Calculated properties

We ran DFT (r2SCAN) on YPd5Si in P4/mmm and found that its resistivity at 300 K is 6.2 μΩ cm.
When SrPdPt2O6 in Cmmm (+1.5% biaxial strain in the (100) plane) is calculated with hybrid DFT (HSE06), the volume is 12.4 Å³ per atom.
When Mg₂AlTaO₆ in Fm3̄m, #225 is calculated with RPA@r²SCAN, the formation energy is -2.73 eV per atom.
We ran DFT (LDA) on ScAgSe₂ in P3̄m1, #164 (at 3 GPa) (remark: doubtful: the gap is so narrow that the bands may be crossed or inverted) and found that its computed smallest direct gap is 0.690 eV.
When SrCa₅S₂Se₄ in C2/m, #12 is calculated with revTPSS, the hole mass (harmonic mean over directions) is 0.470 m_e.
We ran DFT-PBEsol on CdAl₄P₄Te in R3m, #160 (-1% uniaxial strain along [11-20]) (remark: without LO-TO splitting) and found that its highest zone-center phonon frequency is 443 cm⁻¹.
We ran DFT (r2SCAN) on GaB₂P₃ in P3m1, #156 and found that its lowest optical phonon at the zone centre (negative if imaginary) is 114.0 cm⁻¹, its mean lattice thermal conductivity at 300 K is 73.12 W/(m K), its lattice thermal conductivity across the c axis at 300 K is 84.19 W/(m K), its lattice thermal conductivity along the c axis at 300 K is 50.98 W/(m K) and its mean lattice thermal conductivity at 300 K with a single isotope of each element is 78.58 W/(m K).
When Bi₄Te₄SeS in P2/m, #10 is calculated with HSE06+D3(BJ), the volume is 30.1 Å³ per atom.
When Ag2Cu3In in P-62m is calculated with hybrid DFT (HSE06), the computed band gap is 0.00 eV.
We ran HISS on MnAl₃ in Pm3̄m, #221 (at 12 GPa) (remark: doubtful) and found that its volume is 14.3 Å³ per atom.
When CaB2Se4 in Cccm is calculated with DFT-PBEsol, the elastic Debye temperature is 306.1 K.
When NaCu2VSe4 in P-42m is calculated with PET-MAD-S 1.6 (machine-learned potential), the elastic constant C44 is 1.26 GPa and the Poisson's ratio (Hill average) is 0.359.
We ran SCAN+rVV10 on LaPdAs in I4₁md, #109 and found that its formation energy is -1.37 eV per atom.
When Ti₂Pt₂GaSb in I4̄2d, #122 is calculated with DFT (r2SCAN), the computed band gap is 0.93 eV.
When HfNb2TiN2 in Pm is calculated with DFT-PBEsol, the lowest optical phonon at the zone centre (negative if imaginary) is 133.1 cm⁻¹, the electron-phonon coupling constant λ is 0.348 and the electrons' mean free path at 300 K is 5.162 nm.
When Au₂Cu in C2/m, #12 is calculated with HISS, the volume is 15.7 Å³ per atom.